Simulation summary

formula  space group  theory  result
C24H34N2O10  P-1  r²SCAN with spin–orbit coupling  spin-orbit-induced spin splitting in the valence band 0.00 meV; k-linear spin-splitting coefficient of the valence band 0.00 eV Å; spin splitting ΔCB 0.00 meV; conduction-band spin-splitting coefficient α 0.00 eV Å
Rb2PbI2Br2  I4/mmm  r²SCAN with spin–orbit coupling  spin-orbit-induced spin splitting in the valence band 0.00 meV; k-linear spin-splitting coefficient of the valence band 0.00 eV Å; spin splitting ΔCB 0.00 meV; conduction-band spin-splitting coefficient α 0.00 eV Å
ZrSnS3  P21/m  r²SCAN with spin–orbit coupling  spin-orbit-induced spin splitting in the valence band 0.00 meV; k-linear spin-splitting coefficient of the valence band 0.00 eV Å; spin splitting ΔCB 0.00 meV; conduction-band spin-splitting coefficient α 0.00 eV Å
C10H8O4  P-1  r²SCAN with spin–orbit coupling  spin-orbit-induced spin splitting in the valence band 0.00 meV; k-linear spin-splitting coefficient of the valence band 0.00 eV Å; spin splitting ΔCB 0.00 meV; conduction-band spin-splitting coefficient α 0.00 eV Å
Cs3AgSi4  Pmmn  r²SCAN with spin–orbit coupling  spin-orbit-induced spin splitting in the valence band 0.00 meV; k-linear spin-splitting coefficient of the valence band 0.00 eV Å; spin splitting ΔCB 0.00 meV; conduction-band spin-splitting coefficient α 0.00 eV Å
Ca3CrN4  Pbca  r²SCAN with spin–orbit coupling  spin-orbit-induced spin splitting in the valence band 0.00 meV; k-linear spin-splitting coefficient of the valence band 0.00 eV Å; spin splitting ΔCB 0.00 meV; conduction-band spin-splitting coefficient α 0.00 eV Å
Cs4Ga5Al  C2  r²SCAN with spin–orbit coupling  spin-orbit-induced spin splitting in the valence band 3 meV; spin splitting ΔCB 0.00 meV
Rb2ZnSbH  P21/m  r²SCAN with spin–orbit coupling  spin-orbit-induced spin splitting in the valence band 0.00 meV; k-linear spin-splitting coefficient of the valence band 0.00 eV Å; spin splitting ΔCB 0.00 meV; conduction-band spin-splitting coefficient α 0.00 eV Å
Sr2PdSnO6  P21/c  r²SCAN with spin–orbit coupling  spin-orbit-induced spin splitting in the valence band 0.00 meV; k-linear spin-splitting coefficient of the valence band 0.00 eV Å; spin splitting ΔCB 0.00 meV; conduction-band spin-splitting coefficient α 0.00 eV Å
C36H28N2NiO2  P-1  r²SCAN with spin–orbit coupling  spin-orbit-induced spin splitting in the valence band 0.00 meV; k-linear spin-splitting coefficient of the valence band 0.00 eV Å; spin splitting ΔCB 0.00 meV; conduction-band spin-splitting coefficient α 0.00 eV Å
zinc selenite  Pnma  r²SCAN with spin–orbit coupling  spin-orbit-induced spin splitting in the valence band 0.00 meV; k-linear spin-splitting coefficient of the valence band 0.00 eV Å; spin splitting ΔCB 0.00 meV; conduction-band spin-splitting coefficient α 0.00 eV Å
CsHfCl5  Immm  r²SCAN with spin–orbit coupling  spin-orbit-induced spin splitting in the valence band 0.00 meV; k-linear spin-splitting coefficient of the valence band 0.00 eV Å; spin splitting ΔCB 0.00 meV; conduction-band spin-splitting coefficient α 0.00 eV Å
LiBaYTe3  Cmcm  r²SCAN with spin–orbit coupling  spin-orbit-induced spin splitting in the valence band 0.00 meV; k-linear spin-splitting coefficient of the valence band 0.00 eV Å; spin splitting ΔCB 0.00 meV; conduction-band spin-splitting coefficient α 0.00 eV Å
BiScWO6  P-31c  r²SCAN with spin–orbit coupling  spin-orbit-induced spin splitting in the valence band 0.00 meV; k-linear spin-splitting coefficient of the valence band 0.00 eV Å; spin splitting ΔCB 0.00 meV; conduction-band spin-splitting coefficient α 0.00 eV Å
RbBa2AcF8  I-4m2  r²SCAN with spin–orbit coupling  spin-orbit-induced spin splitting in the valence band 16 meV; spin splitting ΔCB 0.00 meV
Na2Sc2TiSe6  C2/m  r²SCAN with spin–orbit coupling  spin-orbit-induced spin splitting in the valence band 0.00 meV; k-linear spin-splitting coefficient of the valence band 0.00 eV Å; spin splitting ΔCB 0.00 meV; conduction-band spin-splitting coefficient α 0.00 eV Å
Mg6GeO8  Fm-3m  r²SCAN with spin–orbit coupling  spin-orbit-induced spin splitting in the valence band 0.00 meV; k-linear spin-splitting coefficient of the valence band 0.00 eV Å; spin splitting ΔCB 0.00 meV; conduction-band spin-splitting coefficient α 0.00 eV Å
SrGe5Br12  C2/m  r²SCAN with spin–orbit coupling  spin-orbit-induced spin splitting in the valence band 0.00 meV; k-linear spin-splitting coefficient of the valence band 0.00 eV Å; spin splitting ΔCB 0.00 meV; conduction-band spin-splitting coefficient α 0.00 eV Å
CaBeTeO5  C2/c  r²SCAN with spin–orbit coupling  spin-orbit-induced spin splitting in the valence band 0.00 meV; k-linear spin-splitting coefficient of the valence band 0.00 eV Å; spin splitting ΔCB 0.00 meV; conduction-band spin-splitting coefficient α 0.00 eV Å
K4AsH  C2/c  r²SCAN with spin–orbit coupling  spin-orbit-induced spin splitting in the valence band 0.00 meV; k-linear spin-splitting coefficient of the valence band 0.00 eV Å; spin splitting ΔCB 0.00 meV; conduction-band spin-splitting coefficient α 0.00 eV Å
Ra2ThO4  Pbam  r²SCAN with spin–orbit coupling  spin-orbit-induced spin splitting in the valence band 0.00 meV; k-linear spin-splitting coefficient of the valence band 0.00 eV Å; spin splitting ΔCB 0.00 meV; conduction-band spin-splitting coefficient α 0.00 eV Å
Cs3As2Br6Cl3  P-3m1  r²SCAN with spin–orbit coupling  spin-orbit-induced spin splitting in the valence band 0.00 meV; k-linear spin-splitting coefficient of the valence band 0.00 eV Å; spin splitting ΔCB 0.00 meV; conduction-band spin-splitting coefficient α 0.00 eV Å
RbPaOS2  P21/m  r²SCAN with spin–orbit coupling  spin-orbit-induced spin splitting in the valence band 0.00 meV; k-linear spin-splitting coefficient of the valence band 0.00 eV Å; spin splitting ΔCB 0.00 meV; conduction-band spin-splitting coefficient α 0.00 eV Å
Rb6CaO4  P63mc  r²SCAN with spin–orbit coupling  spin-orbit-induced spin splitting in the valence band 0.00 meV; spin splitting ΔCB 0.00 meV
BaSr2In2As4  C2/m  r²SCAN with spin–orbit coupling  spin-orbit-induced spin splitting in the valence band 0.00 meV; k-linear spin-splitting coefficient of the valence band 0.00 eV Å; spin splitting ΔCB 0.00 meV; conduction-band spin-splitting coefficient α 0.00 eV Å
KLiPO3F·H2O  P21/c  r²SCAN with spin–orbit coupling  spin-orbit-induced spin splitting in the valence band 0.00 meV; k-linear spin-splitting coefficient of the valence band 0.00 eV Å; spin splitting ΔCB 0.00 meV; conduction-band spin-splitting coefficient α 0.00 eV Å
C12H18Cd3N12O2S4  P-1  r²SCAN with spin–orbit coupling  spin-orbit-induced spin splitting in the valence band 0.00 meV; k-linear spin-splitting coefficient of the valence band 0.00 eV Å; spin splitting ΔCB 0.00 meV; conduction-band spin-splitting coefficient α 0.00 eV Å
Na2YInBr6  R3  r²SCAN with spin–orbit coupling  spin-orbit-induced spin splitting in the valence band 6 meV; k-linear spin-splitting coefficient of the valence band 0.08 eV Å; spin splitting ΔCB 74 meV
NaYTeS  R3m  r²SCAN with spin–orbit coupling  spin-orbit-induced spin splitting in the valence band 0.00 meV; spin splitting ΔCB 0.00 meV; conduction-band spin-splitting coefficient α 0.08 eV Å
K2CdI2Br2  Ama2  r²SCAN with spin–orbit coupling  spin-orbit-induced spin splitting in the valence band 29 meV; k-linear spin-splitting coefficient of the valence band 0.15 eV Å; spin splitting ΔCB 0.00 meV; conduction-band spin-splitting coefficient α 0.10 eV Å
PbZr(PO4)2  C2/m  r²SCAN with spin–orbit coupling  spin-orbit-induced spin splitting in the valence band 0.00 meV; k-linear spin-splitting coefficient of the valence band 0.00 eV Å; spin splitting ΔCB 0.00 meV; conduction-band spin-splitting coefficient α 0.00 eV Å
Pb3Si2O7  R-3c  r²SCAN with spin–orbit coupling  spin-orbit-induced spin splitting in the valence band 0.00 meV; k-linear spin-splitting coefficient of the valence band 0.00 eV Å; spin splitting ΔCB 0.00 meV; conduction-band spin-splitting coefficient α 0.00 eV Å